Compound & Symmetry & Case & Method & Remark & Result \\
\hline
a-InGaZnO$_4$ (cooling rate 270 K/ps) & - & In atom (with a share of the trapped electrons; neighbours O at 2.19 and 2.21 Å; nearest metal Zn at 3.09 Å; 3.0 Å from the defect) at interstitial H (charge -1; as a hydroxyl; nearest metals Ga at 2.6 Å, Zn at 2.6 Å, Ga at 2.7 Å, Zn at 2.7 Å and In at 3.0 Å) & r2SCAN ΔSCF & not checked against measurements; a learned potential made the glass; it may ionize in a larger cell; metals trap two of the electrons, and in HSE06 such forms are almost never as stable as charge +1; includes a lasting rearrangement of the glass; without the cell's charged background, about 0.2 eV higher per unit of positive charge & core-level In 3d binding-energy shift (relative to its element's mean in the defect-free film) -0.81 eV \\
α-Al$_2$O$_3$(0001) (hydroxylated, bridging OH: 15.3 nm⁻²) & - & band of the symmetric Mo-F stretch of F bonded to Mo (mixed with the Al-O stretch of OH bonded to two Al; bend of OH bonded to two Al; one mode per cell) at the reacting site after the step O-H* + MoF6 → O-MoF5* + HF, cell area 1.4 nm² & PBEsol & not checked against measurements; the product may have lower forms; rough, from few k-points & infrared intensity (per cell, summed over both in-plane directions) 23 km/mol \\
methylated amorphous SiO$_2$ with 2.8 × 10¹⁴ Si-CH$_3$/cm² and 1.4 × 10¹⁴ OH/cm² (SiOCH model) & - & reaction O-H* + Ru(dmbd)(CO)3 → O-Ru(CO)3(dmbd·H)* (Ru(dmbd)(CO)3 = tricarbonyl(2,3-dimethylbutadiene)ruthenium), 1.45 nm² supercell & ωB97M-V//r2SCAN+rVV10 & not checked against measurements; one patch of a glass that a learned potential made; the slab may have a lower form & reaction energy (from the separated reactants to the adsorbed products) -0.73 eV \\
AlMe3 adsorbed on hydroxylated rutile SnO2(110), with 4.7 terminal OH and 4.7 bridging OH per nm² & - & associative (non-dissociative) adsorption at 0.78 nm⁻² & HSE06-D3//r2SCAN+rVV10 & not checked against measurements; depends on the slab's thickness; counts from the monomer, though the vapour can be largely dimers; at best metastable, as a reacted form is lower in r2SCAN+rVV10 & adsorption energy (negative if bound) -1.37 eV \\
gaseous InMe2(hfac)⁻ & - & doublet, anion of: (hexafluoroacetylacetonato)dimethylindium & ωB97X-D3(BJ) & - & Hirshfeld charge on the In atom 0.63 e; Hirshfeld charge on each methyl ligand -0.25 e; Hirshfeld charge on the hexafluoroacetylacetonato ligand -1.13 e; Hirshfeld spin population on the In atom 0.01; Hirshfeld spin population on each methyl ligand 0; Hirshfeld spin population on the hexafluoroacetylacetonato ligand 0.98 \\
I-atom loss on electron ionization of gaseous HOI (products: OH⁺ + I + 2 e⁻) & - & - & r2SCAN-D4//ωB97X-D3(BJ) & not checked against measurements & thermochemical threshold energy at 0 K 14.93 eV \\
beta-Si3N4 & P63/m & P on Si's site next to P on Si's site, charge 0, Cs symmetry, local vibrational mode: the 4th highest of 4, in a phonon gap & r2SCAN & its lab check passed, but had no case like this & harmonic wavenumber 796 cm-1 \\
gaseous ZrCl3(Me-amd) & - & name: trichloro(N,N'-dimethylacetamidinato)zirconium & ωB97M-V without VV10//ωB97X-D3(BJ) & not checked against measurements & mean static electronic polarizability 22.0 Å³ \\
decomposition of adsorbed Al(N(CH$_3$)$_2$)2Cl to adsorbed Al(N(CH$_3$)$_2$)Cl and adsorbed N(CH$_3$)$_2$ on the Al-terminated (110) surface of γ-TiAl & - & - & harmonic transition-state theory on RPBE//rev-vdW-DF2 & - & log10 of the forward rate constant in s⁻¹ (200 °C) 5.0; log10 of the forward rate constant in s⁻¹ (300 °C) 6.4; log10 of the forward rate constant in s⁻¹ (400 °C) 7.5; log10 of the backward rate constant in s⁻¹ (300 °C, per site at unit coverages) 5.6; log10 of the reaction probability per collision from the gas (300 °C) -1.8 \\
Mo & No. 229 & substitutional Pd on the Mo site at the maximum of the generalized stacking fault energy (GSFE) curve for 1/2[11-1] slip on the (112) plane & RPBE on r2SCAN geometries & not checked against measurements & segregation energy (on the site nearest the fault plane, negative if bound) -0.961 eV \\
amorphous Ta$_2$O$_5$ with 4.7 OH/nm² & - & reaction [C4H12NSi]* + Ru(tmm)(CO)3 → [C4H12NSi]Ru(tmm)(CO)2* + CO (Ru(tmm)(CO)3 = tricarbonyl(trimethylenemethane)ruthenium) at a full inhibitor layer of bis(dimethylamino)dimethylsilane (bound by SiMe2(NMe2)2 + H* → SiC4H12N* + C2H7N; 3.1 per nm²), less one molecule per cell,, 1.27 nm² supercell, gas pressure 10 Pa & transition-state theory on r2SCAN+rVV10 & not checked against measurements; an unconfirmed saddle; one patch of a glass that a learned potential made; the slab has a lower form; with estimated vibrations & log10 of the net rate per site in s⁻¹, ignoring competing reactions (150 °C) -17.9; log10 of the net rate per site in s⁻¹, ignoring competing reactions (250 °C) -14.6; log10 of the net rate per site in s⁻¹, ignoring competing reactions (350 °C) -12.3 \\
slab model of the monoclinic ZrO$_2$ (011) surface (P21/c, free-standing, 8 cation layers) & - & pristine surfaces, ε$_{biaxial}$ = +1.5% & r2SCAN+rVV10 & not checked against measurements & mean cation Bader charge in cation layer 1 (counted from the surface, mean of both faces) 2.60 e; mean cation Bader charge in cation layer 2 (counted from the surface, mean of both faces) 2.66 e; mean cation Bader charge in cation layer 3 (counted from the surface, mean of both faces) 2.68 e; mean cation Bader charge in cation layer 4 (counted from the surface, mean of both faces) 2.68 e \\
single gas-phase pair of neutral Ne and K atoms & - & for the lowest state found, signed by the polarity of the potassium end & scalar-relativistic r2SCAN & - & dipole moment (2.6 Å apart) -1.41 D; dipole moment (2.8 Å apart) -1.27 D; dipole moment (3 Å apart) -1.12 D \\
amorphous In-Ga-Zn oxide (In:Ga:Zn = 5:1:6) & - & In atom (bonded to 5 O and 1 H; to 5 O without the defect; 2.02 Å from the defect) at an O vacancy holding two H (charge 0; as two H on metals; the missing O was bonded to 3 In; nearest metals In at 2.0 Å, In at 2.4 Å, In at 2.5 Å, In at 2.6 Å and In at 3.1 Å) & r2SCAN & not checked against measurements; a learned potential made the glass; includes a lasting rearrangement of the glass; with the core hole its sign may differ & initial-state In 1s binding-energy shift (relative to its element's mean in the defect-free film) -0.17 eV; initial-state In 1s binding-energy shift (relative to the same atom without the defect) -0.27 eV \\
dissociation of adsorbed CHCHCHCHC(CH)O into adsorbed CHCHCHCHC(C)O and H on Ir(211) & - & - & harmonic transition-state theory on rev-vdW-DF2 & this method missed its lab check on barriers & log10 of the forward rate constant in s⁻¹ (200 °C) 3.8; log10 of the forward rate constant in s⁻¹ (300 °C) 5.5; log10 of the forward rate constant in s⁻¹ (400 °C) 6.7; log10 of the backward rate constant in s⁻¹ (300 °C, per site at unit coverages) 2.2 \\
SiH$_2$Cl$_2$ on an initially clean (110) surface of GaAs & - & coverage 0.74 per nm², reacted: split into SiH2Cl (on As) and Cl (on Ga), 1 Si-Cl bond opened & HSE06-D3//r2SCAN+rVV10 & the same calculation in r2SCAN+rVV10 missed its lab check; other products may be lower & reactive adsorption energy from the gas (negative if exothermic) -1.41 eV \\
bare Pt(111) surface & - & one impact of a neutral 6.8 eV Xe atom, approach at 30° from perpendicular, extrapolated incoming path passing two first-layer Pt atoms at 1.11 and 1.77 Å, target temperature 0 K & r2SCAN molecular dynamics & one trajectory, not a mean & kinetic energy of the atoms that stay (at the run's end, after 418 fs) 1.94 eV; gain in potential energy (at the run's end, after 418 fs) 1.41 eV; energy carried off by the damping that stands for the surrounding solid (at the run's end, after 418 fs) 1.54 eV \\
Rh(111) substrate with a pseudomorphic Ni coating & - & 2 ML film & r2SCAN+rVV10 & the slab's magnetism may be an artefact & work function 4.43 eV; shortest distance from the first layer to substrate Rh 2.56 Å; Bader charge per atom of the first layer 0.18 e; magnitude of the top layer's Hirshfeld spin moment per atom 0.89 μB; top layer's d-band centre relative to the Fermi level -1.63 eV \\
o-HfO$_2$ (Pbcn) & - & pinned to the (011) surface mesh of the polar phase at +3% biaxial strain, own lowest-energy film orientation & LDA & not checked against measurements & energy relative to the polar Pca21 film 99.4 meV per formula unit \\
gas-phase dissociative ionization e⁻ + SiF3(NHMe) → SiF2(NHMe) + F⁺ + 2 e⁻ & - & - & CCSD(T)//ωB97X-D3(BJ) & not checked against measurements & thermochemical threshold energy at 0 K 24.40 eV \\
cubic In$_2$O$_3$ & - & F interstitial, charge 0, spin 1/2, about C1 symmetry, nucleus: O with 3 In at 2.11 to 2.27 Å and 1 F at 2.26 Å, with the most spin & DD-PBE0 on HSE06 geometries & - & isotropic ¹⁷O hyperfine coupling a -49.5 MHz; axial ¹⁷O hyperfine coupling b (A∥ = a + 2b) -129 MHz; quadrupole coupling eQVzz/h of ¹⁷O -13.2 MHz; net spin on the atom (in its Voronoi cell) 0.853 electrons \\
the gas-phase dissociative electron attachment e⁻ + SnH3(NEt2) → SnH2(NEt2) + H⁻ & - & - & ωB97M-V//ωB97X-D3(BJ) & not checked against measurements & thermochemical threshold energy at 0 K 2.26 eV \\
Cu (fcc) sigma-9 (114)[1-10] symmetric tilt boundary containing S & - & segregation site: most compressed Cu, boundary area per solute atom = 1.08 nm² & r2SCAN & this method missed its lab check & segregation energy from a substitutional site in bulk Cu (negative if bound) -0.27 eV \\
otherwise clean 2×1-reconstructed Si(001) with one P atom at the closest like top site that shares no bond with the site & - & reaction GeH3* → GeH2* + H* (decomposition of an adsorbed fragment; the group's H moves to a surface Si atom that is three or more bonds from its site, and its Ge atom bonds to a surface P atom that is two bonds from its site) at the two atoms of one dimer (Si-GeH3 and Si-H), 2.36 nm² surface cell & RPBE//r2SCAN+rVV10 & r2SCAN+rVV10 missed its lab check on barriers; a bare dimer is flat rather than buckled in some state; a spin crossing wasn't calculated; a structure isn't fully relaxed; its electronic state is in doubt & activation barrier 0.83 eV; reverse barrier 0.87 eV \\
an isolated pair of neutral Sc and Au atoms & - & lowest electronic state found, head-on collision, by centre-of-mass energy & scalar-relativistic LDA & not checked against measurements & distance of closest approach (at 1 eV) 1.780 Å; distance of closest approach (at 3 eV) 1.708 Å; distance of closest approach (at 10 eV) 1.551 Å; distance of closest approach (at 30 eV) 1.343 Å; distance of closest approach (at 100 eV) 1.088 Å; distance of closest approach (at 300 eV) 0.860 Å \\
CH$_3$CHCH$_2$* → CH$_3$CHCH* + H* on the Al-terminated Al$_3$Ti(110) surface & - & - & RPBE//rev-vdW-DF2 & - & energy of the transition state relative to the gas-phase reactant 1.18 eV \\
polar orthorhombic ZrO$_2$ with Te substituting for 6.25% of the cations & - & cell and ions relaxed to zero stress, single Zr$_{30}$Te$_2$O$_{64}$ SQS cell & HSE06 & not checked against measurements & calculated band gap (counting any defect levels) 4.48 eV \\
bare Ru(0001) surface & - & bis(diethylamino)silane adsorbed on a full inhibitor layer of (dimethylamino)trimethylsilane (bound by SiMe3(NMe2) → SiC5H14N* + ½ H2; 1.9 per nm²), less one molecule per cell,, 1.57 nm² supercell & r2SCAN+rVV10 & the inhibitors move aside, over an unknown barrier & shortest distance from the molecule's H to the surface's Ru 1.66 Å; shortest distance from the molecule's Si to the surface's Ru 2.34 Å; height of the precursor's Si above the undisturbed layer's top heavy atom -2.7 Å; net Bader charge of the adsorbed molecule 0.09 e \\
Si0.5Ge0.5(100)-(2×1), with one Cl on each dimer atom & - & one impact of a neutral 25 eV Ar atom, incident along the normal, on a line that passes 1.58 Å from Cl 1.9 Å above the top and 1.82 Å from Si 2.5 Å below the top, slab at 0 K & r2SCAN molecular dynamics & the total energy wasn't well conserved; one trajectory, not a mean & kinetic energy of the atoms that stay (at the run's end, after 586 fs) 7.40 eV; gain in potential energy (at the run's end, after 586 fs) 7.47 eV; energy carried off by the damping that stands for the surrounding solid (at the run's end, after 586 fs) 7.22 eV \\
AlHI surface species on a RuAl(100) slab with aluminum termination & - & - & rev-vdW-DF2 & this method missed its lab check & formation energy (against Al(s) and HI(g)) -1.94 eV \\
Al1 Mo3 & No. 223 & chemical (antisite) disorder, degree of long-range order η = 0.50, 1 for perfect order, 0 for a random alloy & PBEsol & - & density of states at the Fermi level 0.65 states/(eV atom); energy above the perfect crystal 0.181 eV/atom \\
diamond cubic Si & Fd-3m & B on Si's site next to Te on Si's site, charge 0, Cs but nearly C3v symmetry & RPBE at r2SCAN's lattice & - & mean distance from B to 3 Si neighbours (for the defect's B, 64-site cell, one k-point) 2.068 Å \\